Simulation summary

Q: What does revTPSS give for WSe3 (P6/mmm, #191) (remark: doubtful: it includes the strain energy of another functional's geometry)?
A: The ΔE relative to P4/ncc is 261.1 meV atom⁻¹.